Calculated properties

α-Ga4GeO8, neutral interstitial H, 26-atom supercell, referenced to the pure elements; MACE-MPA-0 (machine-learned potential); formation enthalpy: -0.31 eV
In4AuPt (R-3m), neutral vacant Au site, 24-atom supercell, referenced to the pure elements; LDA (remark: doubtful: it includes the strain energy of another functional's geometry); formation enthalpy: 1.52 eV
ZrS2, neutral antisite S on the Zr sublattice in a sheet, 36-atom cell, Zr-rich growth conditions; r2SCAN (remark: doubtful: it includes the strain energy of another functional's geometry); formation enthalpy: 9.67 eV
SnInAg6 (P4/mmm), neutral vacant Sn site, 32-atom supercell, referenced to the pure elements; PBEsol; formation enthalpy: 0.93 eV
Sc3GaIn4N8 (P3m1), neutral antisite In on the Sc sublattice (site 2 of 3), 48-atom supercell, referenced to the pure elements; AM05 (remark: doubtful: it includes the strain energy of another functional's geometry); formation enthalpy: 3.58 eV
Ga2S2Se (Cc), neutral Li interstitial, 30-atom cell, from the pure elements; PBEsol; formation enthalpy: -0.65 eV
Ge (P4_32_12), neutral monovacancy (site 2 of 2), 24-atom supercell, referenced to the pure elements; PBEsol (remark: doubtful: it includes the strain energy of another functional's geometry); formation enthalpy: 1.97 eV
Ta6O (C2/m), neutral vacant O site, 28-atom cell, Ta-rich growth conditions; PBEsol; formation enthalpy: 0.46 eV
Zr2Al4C5 (R-3m), neutral vacant C site (next to 5 Al), 33-atom supercell, referenced to the pure elements; PBEsol; formation enthalpy: 0.22 eV
Zn2SeTe (P3m1), neutral vacant Te site, 36-atom supercell, referenced to the pure elements; MACE-MPA-0 (machine-learned potential); formation enthalpy: 2.95 eV
alpha-Ga2O3 (R-3c), neutral O vacancy, 40-atom cell, Ga-rich; PBEsol (remark: doubtful: it includes the strain energy of another functional's geometry); formation enthalpy: 1.44 eV
Ga4TeSe3 (P3m1), neutral vacant Se site (site 2 of 3), 32-atom supercell, referenced to the pure elements; PET-OMat-S+D3(BJ) (machine-learned potential); formation enthalpy: 2.90 eV